Calculations on KCdPS4 (space group I-4) with TASK (remark: doubtful) yield a reciprocal of the direction-averaged inverse hole effective mass of 3.646 m_e.

With vdW-DF2, we obtain for Pb3SnMgTe5 (space group R3m) (-3% uniaxial strain along [11-20], other dimensions held) a reciprocal of the direction-averaged inverse hole effective mass of 0.127 m_e.

With DFT (PBEsol), we obtain for TiRhCoGe (space group R3m) ((0001) plane strained biaxially by +0.8%) (remark: doubtful) a reciprocal of the direction-averaged inverse hole effective mass of 0.465 m_e.

With DFT (PBEsol), we obtain for K2LiP (space group Cmcm) a reciprocal of the direction-averaged inverse hole effective mass of 2.468 m_e, a G_Hill of 10.28 GPa, a Young's modulus (Voigt–Reuss–Hill average) of 26.21 GPa, a Hill-averaged Poisson ratio of 0.274 and an isotropic aggregate VP of 4.372 km s⁻¹.

Calculations on FrAgSnCl2F4 (space group C2) ((001) plane strained biaxially by +0.8%) with r2SCAN meta-GGA (remark: doubtful) yield a reciprocal of the direction-averaged inverse hole effective mass of 6.429 m_e.

With r2SCAN+D3(BJ), we obtain for C8H6BrN3O2 (space group P-1) ((001) plane strained biaxially by +1.2%) a reciprocal of the direction-averaged inverse hole effective mass of 2.436 m_e, an E(ε) − E(0) of 0.236 meV/atom and a ⟨σ∥⟩ (tension positive) of 0.322 GPa.

Calculations on C7H7NO2S4 (space group P21/c) with MGGAC (remark: doubtful) yield a reciprocal of the direction-averaged inverse hole effective mass of 4.717 m_e.

Calculations on ordered Cs0.5K0.5HBr2 (space group I422) with DFT (PBEsol) (remark: doubtful) yield a reciprocal of the direction-averaged inverse hole effective mass of 1.039 m_e.

Calculations on CsCl-type TlBr (space group Pm-3m) with r2SCAN meta-GGA yield a reciprocal of the direction-averaged inverse hole effective mass of 0.412 m_e. As measured, it has a hole mass of 0.7 m_e (cubic, polaron).

Calculations on ordered LaTa0.5Nb0.5O4 (space group P2) (applied [100]–[010] shear of +2.25%) with r2SCAN meta-GGA yield a reciprocal of the direction-averaged inverse hole effective mass of 1.953 m_e, an E(ε) − E(0) of 1.277 meV/atom and a shear stress τ of 1.317 GPa.

With rSCAN, we obtain for LuGaB2O6 (space group R-3) a reciprocal of the direction-averaged inverse hole effective mass of 1.836 m_e.

Calculations on KClF6 (space group R-3m) (+1.6% biaxial strain in (11-20), no Poisson relaxation) with DFT (PBEsol) (remark: doubtful) yield a reciprocal of the direction-averaged inverse hole effective mass of 4.647 m_e.

With GLLB-SC, we obtain for Se2S (space group P21) (at 4 GPa) a reciprocal of the direction-averaged inverse hole effective mass of 0.790 m_e.

Calculations on CH4N2Se (space group P21212) (at 3 GPa) with DFT-LDA yield a reciprocal of the direction-averaged inverse hole effective mass of 0.913 m_e.

Calculations on ordered BaAl0.5Ga0.5SnH (space group P3m1) (+2.25% [0001] uniaxial strain, lateral dimensions fixed) with GLLB-SC yield a reciprocal of the direction-averaged inverse hole effective mass of 0.097 m_e.

With rev-vdW-DF2, we obtain for ZrGeO4 (space group P4/nbm) (remark: doubtful) a reciprocal of the direction-averaged inverse hole effective mass of 3.116 m_e.

With DFT (PBEsol), we obtain for Ca2TiO4 (space group P4122) (uniaxial strain ε = +0.5% along [001]) a reciprocal of the direction-averaged inverse hole effective mass of 1.979 m_e, an E(ε) − E(0) of -0.020 meV/atom and a uniaxial normal stress (compression negative) of 0.202 GPa.

Calculations on ordered AgAlS1.5Te0.5 (space group C2) (+1.6% [001] uniaxial strain, lateral dimensions fixed) with MS-PBEl (remark: doubtful) yield a reciprocal of the direction-averaged inverse hole effective mass of 1.321 m_e.

With DFT (PBEsol), we obtain for ThTeF2 (space group Pmmn) (remark: doubtful) a reciprocal of the direction-averaged inverse hole effective mass of 0.472 m_e.

With mBJ, we obtain for Al2PAs (space group Pmn21) (+1.2% uniaxial strain along [010]) a reciprocal of the direction-averaged inverse hole effective mass of 0.451 m_e.

Calculations on BaTa2Se2S4 (space group Cm) with DFT (PBEsol) yield a reciprocal of the direction-averaged inverse hole effective mass of 0.440 m_e.

With r2SCAN meta-GGA, we obtain for GeClF3 (space group Cmc21) (at 3 GPa) (remark: doubtful) a reciprocal of the direction-averaged inverse hole effective mass of 3.005 m_e.

With DFT-LDA, we obtain for Sn3As4 (space group P-43m) (at 1 GPa) a reciprocal of the direction-averaged inverse hole effective mass of 0.338 m_e.

With vdW-DF-C09, we obtain for Sc2Al2B3N7 (space group Imm2) a reciprocal of the direction-averaged inverse hole effective mass of 1.477 m_e.